First-principles data

[r2SCAN+rVV10] α-cristobalite SiO2(101) with a single-silanol density of 4.9 nm⁻², band of the antisymmetric C-H stretch of CH3 bonded to Si (6 modes per cell) at the reacting site before the step O-SiMe3* + SiH2Cl2 → O-SiH2Cl* + SiMe3Cl (earlier: SiMe3(NMe2) binds at O-H and loses NMe2 as HNMe2), simulation cell of 1.6 nm²: average bond length for the stretching mode = 1.095 Å, bond-parallel Cartesian force constant k∥ between the two bonded atoms = 30.0 eV/Å²